Task: estimate the DFT-PBE result for the ottemannite ditin trisulfide(010) surface (3.8 Å slab).
Answer: IP 5.66 eV
As measured, Sn2S3 (Pnma) has an ionisation energy of 4.66 eV (single crystal, 300 K, XPS).

Task: estimate the PBE0@PBE result for the matlockite-type SrFBr(100) surface (space group P4/nmm, No. 129) (10.4 Å slab).
Answer: IP 7.06 eV

Q: What does DFT (LDA) give for a two-dimensional crystal of CaH₂O₂ (space group P3̄m1, No. 164) (N = 2 layers)?
A: The IP is 4.92 eV.

Task: estimate the HSE06@PBE result for the ordered Cs₀.₅Rb₀.₅Cl(110) surface (space group P4/mmm, No. 123) (13.5 Å slab).
Answer: IP 6.75 eV